Computed values

According to r2SCAN+rVV10, HfVSe<sub>4</sub> in #12 has a magnetisation μ<sub>0M</sub> of 0.096 T and a degree of spin polarisation at the Fermi energy of 46 %. At the DFT-r2SCAN level, La<sub>4</sub>Ag<sub>3</sub>In<sub>2</sub> in #12 shows a magnetisation μ<sub>0M</sub> of 0.043 T and a degree of spin polarisation at the Fermi energy of 32 %. At the DFT-r2SCAN level, Sr2RhTiO6 in Fm-3m shows a magnetisation μ<sub>0M</sub> of 0.097 T and a degree of spin polarisation at the Fermi energy of -95 %. According to DFT-r2SCAN, Y<sub>5</sub>Sn<sub>3</sub>C in #193 has a magnetisation μ<sub>0M</sub> of 0.026 T and a degree of spin polarisation at the Fermi energy of 0.0 %. According to DFT-r2SCAN, YFeGe in #139 has a magnetisation μ<sub>0M</sub> of 0.42 T and a degree of spin polarisation at the Fermi energy of -56 %. At the DFT-r2SCAN level, VNiRhIr in #47 shows a magnetisation μ<sub>0M</sub> of 0.14 T and a degree of spin polarisation at the Fermi energy of -17 %. At the r2SCAN+U level, Mn7O12Y in Im-3 shows a magnetisation μ<sub>0M</sub> of 1.59 T and a degree of spin polarisation at the Fermi energy of 100 %. According to DFT-r2SCAN, Fe<sub>2</sub>Pt<sub>6</sub>Au in #12 has a magnetisation μ<sub>0M</sub> of 0.74 T and a degree of spin polarisation at the Fermi energy of -34 %. According to DFT-r2SCAN, Pd<sub>3</sub>Pt<sub>4</sub>Ag<sub>2</sub> in #156 has a magnetisation μ<sub>0M</sub> of 0.001 T and a degree of spin polarisation at the Fermi energy of -1 %. According to r2SCAN+U, Na2CaNiF6 in P21/c has a magnetisation μ<sub>0M</sub> of 0.18 T. At the r2SCAN+U level, Rb2Pu2Br7 in Cmmm shows a magnetisation μ<sub>0M</sub> of 0.31 T and a degree of spin polarisation at the Fermi energy of 100 %. According to r2SCAN+U, Rb4La3CeO8 in R-3m has a magnetisation μ<sub>0M</sub> of 0.037 T. According to r2SCAN+U, CrP<sub>3</sub>O<sub>9</sub> in #9 has a magnetisation μ<sub>0M</sub> of 0.22 T. At the r2SCAN+U level, Na<sub>6</sub>CoF<sub>8</sub> in #225 shows a magnetisation μ<sub>0M</sub> of 0.18 T. According to DFT-r2SCAN, K<sub>2</sub>MnCr<sub>2</sub>S<sub>6</sub> in #12 has a magnetisation μ<sub>0M</sub> of 0.44 T. According to DFT-r2SCAN, As2NbNiSr in I-4m2 has a magnetisation μ<sub>0M</sub> of 0.055 T and a degree of spin polarisation at the Fermi energy of 14 %.